Calculated properties

Calculations on Ca2HgPb (Fm-3m) with DFT (r2SCAN) yield an electron effective mass m* of 0.20 m_e.
Calculations on YNiAuSi2 (I-4m2) with DFT (r2SCAN) yield a plasma energy of 5.11 eV, a root-mean-square Fermi velocity of 6.85 ×10⁵ m/s, a ρ·λ of 13.3 ×10⁻¹⁶ Ω m², a ħω_p,min of 4.59 eV, a maximum plasma frequency of 6.02 eV and an electrical resistivity times electron mean free path (ρ·λ) for transport along the best axis of 9.99 ×10⁻¹⁶ Ω m².
With DFT (r2SCAN), we obtain for Ta4Ni2N (Fd-3m) a plasma energy of 2.22 eV, a root-mean-square Fermi velocity of 2.06 ×10⁵ m/s and a ρ·λ of 22.8 ×10⁻¹⁶ Ω m².
With DFT (r2SCAN), we obtain for ScTi2 (Cmcm) a highest spin moment in any atom-centred sphere of 0.95 μB.
With DFT (r2SCAN), we obtain for Sc2Pd3Ag4 (C2/m) a main component Vzz of the EFG tensor at Sc of 1.29 ×10²¹ V/m², an EFG asymmetry parameter η at the Sc site of 0.32, an absolute value of the nuclear quadrupole coupling constant of scandium of 6.86 MHz and a highest zero-field quadrupole resonance frequency of the Sc nuclei of 1.45 MHz.
Calculations on Li2CuAl2 (R-3m) with DFT (r2SCAN) yield a mean net atomic charge of Li from Bader analysis of 0.83 e, a mean net atomic charge of Cu from Bader analysis of -2.48 e and a mean net atomic charge of Al from Bader analysis of 0.41 e.
Calculations on Zr2Ni2Ge (P4/mbm) with DFT (r2SCAN) yield a Zr 4d partial density of states at the Fermi level per eV per Zr atom of 0.55, a Ni 3d partial density of states at the Fermi level per eV per Ni atom of 0.27, a Ge 4s partial density of states at the Fermi level per eV per Ge atom of 0.018 and a Ge 4p partial density of states at the Fermi level per eV per Ge atom of 0.23.
With DFT (r2SCAN), we obtain for LaZn3As3 (P63/mmc) a pressure coefficient of the band gap dE_g/dP of -32.4 meV/GPa, a calculated band-gap deformation potential dE_g/d ln V of 2.22 eV, a calculated logarithmic volume derivative of the minimum direct bandgap of -2.01 eV and a bulk modulus −V(∂P/∂V) of 68.5 GPa.